* Zn2Hg2S3Se [No. 25], -1.6% [100] uniaxial strain: Stillinger-Weber (force field) ΔE vs. the undeformed cell 1.457 meV per atom, uniaxial stress (+ tensile, − compressive) -1.232 GPa
* Sb2STe2 [R3m], +1.5% biaxial strain in the (0001) plane: PBE+D3(BJ) ΔE vs. the undeformed cell 3.108 meV per atom, half-trace of the in-plane stress tensor (compression negative) 1.150 GPa
* Li2FeCuO4 [I-4m2], -0.5% uniaxial strain along [001]: PET-OMat-S (machine-learned potential) ΔE vs. the undeformed cell 0.101 meV per atom, uniaxial stress (+ tensile, − compressive) -0.733 GPa
* cubic CsHgCl3 [No. 221], uniaxial strain ∥ [110]: +1.5%, transverse dimensions constant: PBEsol+D3 ΔE vs. the undeformed cell 1.222 meV per atom, uniaxial stress (+ tensile, − compressive) 0.871 GPa
* chalcopyrite magnesium silicon nitride, ε_biax = +2.25% in the (001) plane: MACE-MPA-0 (machine-learned potential) ΔE vs. the undeformed cell 4.766 meV per atom, half-trace of the in-plane stress tensor (compression negative) 3.154 GPa
* FeCo2 [R3m], +3% biaxial strain in the (10-10) plane, other dimensions held: EAM (force field) ΔE vs. the undeformed cell 23.88 meV per atom, half-trace of the in-plane stress tensor (compression negative) 9.964 GPa
* CsRbFe4As4 [No. 65], ε_biax = -3.6% in the (100) plane: DFT (PBEsol) (remark: doubtful: it includes the strain energy of another functional's geometry) ΔE vs. the undeformed cell 0.124 meV per atom
* HfTaC2 [No. 115], ε_biax = +2% in the (100) plane: PET-OMat-S (machine-learned potential) ΔE vs. the undeformed cell 10.90 meV per atom, half-trace of the in-plane stress tensor (compression negative) 5.892 GPa
* CoNiO2 [No. 10], ε_biax = -1% in the (010) plane: CHGNet 0.3.0 (machine-learned potential) (remark: doubtful) ΔE vs. the undeformed cell 0.937 meV per atom, half-trace of the in-plane stress tensor (compression negative) -1.559 GPa
* InLiO [No. 123], ε_biax = +1.5% in the (110) plane: PET-OMAD-S (machine-learned potential) ΔE vs. the undeformed cell 2.677 meV per atom, half-trace of the in-plane stress tensor (compression negative) 2.083 GPa
* In2GaAlN4 [No. 7], ε_biax = +1.6% in the (001) plane: PET-OMat-S+D3(BJ) (machine-learned potential) ΔE vs. the undeformed cell 7.152 meV per atom, half-trace of the in-plane stress tensor (compression negative) 5.286 GPa
* MnHg2Te3 [No. 8], [010]–[001] shear strain: +4.5%: PET-OMat-S (machine-learned potential) ΔE vs. the undeformed cell 2.539 meV per atom, τ 0.508 GPa
* ordered InP0.5Sb0.5 [No. 160], [1-100]–[11-20] shear strain: +3%: vdW-DF ΔE vs. the undeformed cell 1.936 meV per atom, τ 0.636 GPa
* CuAu-type In0.5Ga0.5P, ε_biax = +2% in the (001) plane: DFT (PBE) ΔE vs. the undeformed cell 5.673 meV per atom, half-trace of the in-plane stress tensor (compression negative) 1.941 GPa
* SrCaPt3O8 [R3m], -2.4% uniaxial strain along [11-20]: PET-OMAD-S (machine-learned potential) ΔE vs. the undeformed cell 3.444 meV per atom, uniaxial stress (+ tensile, − compressive) -3.339 GPa
* Au2Pb [Fd-3m], +3.6% biaxial strain in the (110) plane: WC ΔE vs. the undeformed cell 19.88 meV per atom, half-trace of the in-plane stress tensor (compression negative) 3.937 GPa
* GeSi3 [R3m], -2.4% biaxial strain in the (0001) plane: DFT (PBEsol) (remark: doubtful) ΔE vs. the undeformed cell 16.10 meV per atom
* Nd2SbO2 [I4/mmm], +2% biaxial strain in the (110) plane: DFT (PBE) (remark: doubtful: the reference from which the result counts may be unsound) ΔE vs. the undeformed cell -47.39 meV per atom
* In2ScGa2AlN6 [No. 8], +1% [001] uniaxial strain: MACE-MPA-0 (machine-learned potential) ΔE vs. the undeformed cell 0.653 meV per atom, uniaxial stress (+ tensile, − compressive) 1.586 GPa
* gallium monoselenide (GaSe), sheet, uniaxial strain of -0.5% parallel to the shortest primitive vector: PET-MAD-S 1.6 (machine-learned potential) ΔE vs. the undeformed cell 0.186 meV per atom, 2D uniaxial stress σ (positive in tension) -0.382 N/m
* ordered Mg0.5Cd0.5Cl2, sheet, uniaxial strain ε_yy = -2%, y in-plane and ⊥ shortest lattice vector: PET-MAD-S 1.6+D3(BJ) (machine-learned potential) ΔE vs. the undeformed cell 1.737 meV per atom, 2D uniaxial stress σ (positive in tension) -0.710 N/m
* tetrabromostannane (SnBr4) [No. 14], [010]–[001] shear strain: +1.5%: rev-vdW-DF2 ΔE vs. the undeformed cell 0.117 meV per atom, τ 0.069 GPa
* eskolaite (chromium sesquioxide), +2.25% [11-20] uniaxial strain: rigid-ion Morse (force field) ΔE vs. the undeformed cell 4.482 meV per atom, uniaxial stress (+ tensile, − compressive) 6.582 GPa
* ordered Ge0.5Si0.5O2 [No. 5], ε_biax = +0.75% in the (001) plane: DFT (PBE) ΔE vs. the undeformed cell 0.153 meV per atom, half-trace of the in-plane stress tensor (compression negative) 0.533 GPa
* α-trigermanium tetranitride, +2% equibiaxial strain in (0001), other strain components zero: r2SCAN meta-GGA ΔE vs. the undeformed cell 12.52 meV per atom, half-trace of the in-plane stress tensor (compression negative) 8.275 GPa
* NbMo3C2N2 [P3m1], -1.6% uniaxial strain along [11-20]: MACE-MPA-0 (machine-learned potential) ΔE vs. the undeformed cell 3.660 meV per atom, uniaxial stress (+ tensile, − compressive) -7.043 GPa
* TaNbMoP3 [No. 156], ε_biax = +2% in the (0001) plane: PET-MAD-S 1.6 (machine-learned potential) ΔE vs. the undeformed cell 10.78 meV per atom, half-trace of the in-plane stress tensor (compression negative) 5.545 GPa
* C3Si2 [No. 160], ε_biax = -3% in the (11-20) plane: GFN1-xTB (tight binding) ΔE vs. the undeformed cell 29.79 meV per atom, half-trace of the in-plane stress tensor (compression negative) -16.12 GPa
* Mg4S3Te [Pm], +2.25% uniaxial strain along [010]: DFT (PBEsol) ΔE vs. the undeformed cell 1.635 meV per atom, uniaxial stress (+ tensile, − compressive) 0.929 GPa
* hexagonal BaTiO3 [P63/mmc], +2% uniaxial strain along [1-100], other dimensions held: PET-MAD-S 1.6 (machine-learned potential) ΔE vs. the undeformed cell 4.269 meV per atom, uniaxial stress (+ tensile, − compressive) 5.073 GPa
* Mg2LaTe3F [No. 187], ε_biax = +0.8% in the (0001) plane: PET-MAD-S 1.6 (machine-learned potential) ΔE vs. the undeformed cell 1.395 meV per atom, half-trace of the in-plane stress tensor (compression negative) 1.079 GPa
* tetragonal lead(II) titanate, -0.75% [110] uniaxial strain: PET-OMat-S+D3(BJ) (machine-learned potential) (remark: doubtful: it relaxed to a cell whose proportions differ from the given one's by over 8%) ΔE vs. the undeformed cell 0.439 meV per atom, uniaxial stress (+ tensile, − compressive) -1.143 GPa